With PET-OMAD-S+D3(BJ) (machine-learned potential), we obtain for HfZrPt2AlBi [I-4] (-1% uniaxial strain along [001]) an energy relative to the unstrained cell of 1.027 meV/atom and a uniaxial stress, positive in tension of -1.637 GPa.
Calculations on Y4HfZr3O14 [R-3m] (+1.5% biaxial strain in the (0001) plane) with PBEsol yield an energy relative to the unstrained cell of 5.350 meV/atom and a mean in-plane stress, positive in tension of 4.517 GPa.
With MACE-MPA-0 (machine-learned potential), we obtain for Ta4Au [Fmmm] (+0.8% biaxial strain in the (001) plane) an energy relative to the unstrained cell of 1.681 meV/atom and a mean in-plane stress, positive in tension of 1.835 GPa.
Calculations on BaMg2P2O8 [P-3] (-3% biaxial strain in the (0001) plane, other dimensions held) with r²SCAN yield an energy relative to the unstrained cell of 17.60 meV/atom and a mean in-plane stress, positive in tension of -6.041 GPa.
Calculations on V2Pd3 [I4/mmm] (+1.5% uniaxial strain along [110]) with MEAM (force field) yield an energy relative to the unstrained cell of 1.059 meV/atom and a uniaxial stress, positive in tension of 1.575 GPa.
Calculations on Pt4NiCu5 [P4/mmm] (+2% biaxial strain in the (001) plane, other dimensions held) with EAM (force field) (remark: doubtful: it relaxed to a cell whose proportions differ from the given one's by over 8%) yield an energy relative to the unstrained cell of 10.87 meV/atom and a mean in-plane stress, positive in tension of 6.667 GPa.
Calculations on YCu2Sn2 [P4/nmm] (-2% biaxial strain in the (001) plane) with HSE06 (remark: doubtful) yield an energy relative to the unstrained cell of 6.482 meV/atom.
Calculations on PdCu2Al3 [P4/mmm] (-0.8% biaxial strain in the (001) plane) with EAM (force field) (remark: doubtful: it relaxed to a cell whose proportions differ from the given one's by over 8%) yield an energy relative to the unstrained cell of 0.556 meV/atom and a mean in-plane stress, positive in tension of -0.710 GPa.
With r²SCAN, we obtain for BaTa2S6 [C2/m] (+2% biaxial strain in the (100) plane, other dimensions held) an energy relative to the unstrained cell of 6.353 meV/atom and a mean in-plane stress, positive in tension of 1.905 GPa.
Calculations on Cr6IrRh [Pm-3] (-1% biaxial strain in the (001) plane) with PET-OMat-S (machine-learned potential) yield an energy relative to the unstrained cell of 3.495 meV/atom and a mean in-plane stress, positive in tension of -4.540 GPa.
With PBEsol+D3(BJ), we obtain for stannite Cu2CdGeSe4 (+1% biaxial strain in the (001) plane) an energy relative to the unstrained cell of 0.812 meV/atom and a mean in-plane stress, positive in tension of 0.664 GPa.
Calculations on Mg4TiSnO8 [P-1] (-0.5% biaxial strain in the (001) plane) with PBEsol yield an energy relative to the unstrained cell of 0.587 meV/atom and a mean in-plane stress, positive in tension of -1.304 GPa.